Calculated properties

crystal  symmetry  theory  remark  result
Al5Ge2O4(AsO4)5  P1  r2SCAN  -  computed band gap 3.61 eV
AlSb:Mg (15% AlAs, [Mg] = 10^18.5 cm⁻³, growth temperature 900 °C, anion share 0.7)  -  Ours   (r2SCAN)  -  log₁₀(p/cm⁻³) 18.42; acceptor level EA 0.0353 eV; supersaturation (μ − μ_sat) -0.644 eV
MoS2, doped with 10^19.8 cm⁻³ Nb, grown at 1100 °C with anion share 0.76  -  Ours   (r2SCAN)  in holes, at the solubility limit  log10 doping limit (cm⁻³) 20.85
Ge2 Re1 Ru4 V3  R3̄m, no. 166  r2SCAN  -  average volume per atom 13.4 A^3/atom